## tetragonal Mg2ZnSnSe4 in No. 121
DFT (PBEsol) results
calculated band-gap energy: 0.80 eV

## InCo3N in Pm-3m
hybrid DFT (HSE06) results
calculated band-gap energy: 0.00 eV

## monoclinic NiAu5In4 in No. 12, (010) surface, d_slab = 8.0 Å
HISS results
calculated band-gap energy: 0.00 eV

## orthorhombic V2MoSi in No. 40, (110) surface, d_slab = 3.8 Å
hybrid DFT (HSE06) results
calculated band-gap energy: 0.00 eV

## orthorhombic LuScO3 in No. 62, (100) surface, d_slab = 5.6 Å
HSE12 results
calculated band-gap energy: 4.66 eV

## Sc4PdCu2Ga in R-3m, (10-10) surface, 5.3 Å film
hybrid DFT (HSE06) results
calculated band-gap energy: 0.00 eV

## BaSrSnO4 in Cmc21
DFT (LDA) results
calculated band-gap energy: 2.61 eV

## orthorhombic ordered Cd0.6Hg0.4Se in No. 44
hybrid DFT (HSE06) results
calculated band-gap energy: 0.73 eV

## monoclinic Ca4Mg2Co3Rh in No. 5
hybrid DFT (HSE06) results
calculated band-gap energy: 0.00 eV

## tetragonal MoIr8 in No. 139, (100) surface, d_slab = 4.1 Å
hybrid DFT (HSE06) results
calculated band-gap energy: 0.00 eV

## monoclinic IrSbAs in No. 14, (001) surface, d_slab = 8.8 Å
HISS results
calculated band-gap energy: 0.00 eV
expt.: bulk IrSbAs (phase not stated): band gap 0.4 eV (ceramic, approximate thermal gap, sintered sample, data up to 800 K, resistivity versus temperature)

## hexagonal La3RuIn in No. 194
hybrid DFT (HSE06) results
calculated band-gap energy: 0.00 eV

## monoclinic ordered Mg0.25Zn0.5Hg0.25Se0.25Te0.75 in No. 6
HSEsol results
calculated band-gap energy: 1.45 eV

## cubic LiCu2Si in No. 225
hybrid DFT (HSE06) results
calculated band-gap energy: 0.00 eV

## tetragonal Mg2Sc3Cu in No. 123, (110) surface, d_slab = 4.6 Å
hybrid DFT (HSE06) results
calculated band-gap energy: 0.00 eV

## HfZrSnS6 in R3, sheet, 3 layers
r2SCAN+D3(BJ)+SOC results
calculated band-gap energy: 0.99 eV

## orthorhombic CaBi2O4 in No. 43, (010) surface, d_slab = 14.9 Å
hybrid DFT (HSE06) results
calculated band-gap energy: 2.88 eV

## tetragonal Hf6MoAl in No. 139
hybrid DFT (HSE06) results
calculated band-gap energy: 0.00 eV

## NiCu2Al2, (0001) film, about 10 Å thick (on the ordered crystal's own axes), with In for the outermost Al
hybrid DFT (HSE06) results
calculated band-gap energy: 0.00 eV

## monoclinic Mg6Cd2Zn4Te9S3 in No. 6
TM results
calculated band-gap energy: 0.57 eV

## Au2PdSn in I-4m2, (100) surface, 8.2 Å film
DFT (PBEsol) results
calculated band-gap energy: 0.00 eV

## tetragonal BaIn2Te4 in No. 125
hybrid DFT (HSE06) results
calculated band-gap energy: 1.56 eV

## orthorhombic CuPS in No. 62, (010) surface, d_slab = 5.3 Å
hybrid DFT (HSE06) results
calculated band-gap energy: 2.11 eV

## orthorhombic SrZnSb2 in No. 62
hybrid DFT (HSE06) results
calculated band-gap energy: 0.00 eV

## MnCoGe in P-62m
DFT (PBEsol) results
calculated band-gap energy: 0.00 eV

## tetragonal In2AlPSb2 in No. 119, (100) surface, d_slab = 8.8 Å
r2SCAN+D4 results
calculated band-gap energy: 1.04 eV

## orthorhombic Sn2OFBr in No. 67, (110) surface, d_slab = 7.7 Å
HISS results
calculated band-gap energy: 2.90 eV

## tetragonal Ta4VGe3 in No. 140, (100) surface, d_slab = 10.0 Å
DFT (r2SCAN) results
calculated band-gap energy: 0.00 eV

## cubic MgIr2In in No. 225, (110) surface, d_slab = 4.5 Å
hybrid DFT (HSE06) results
calculated band-gap energy: 0.00 eV

## cubic PdSnS in No. 198, (001) surface, d_slab = 9.2 Å
hybrid DFT (HSE06) results
calculated band-gap energy: 0.72 eV

## Mg2La3Ag in P4/mmm
hybrid DFT (HSE06) results
calculated band-gap energy: 0.00 eV

## monoclinic ordered Ga0.75Al0.25N in No. 8
PBE0@PBE results
calculated band-gap energy: 4.37 eV
expt.: Ga0.75Al0.25N (alloy): optical gap 4.2 eV (film, nanostructure, 10 K, approximate absorption edge, waveguide layer in GaN quantum dot heterostructure, photoluminescence excitation)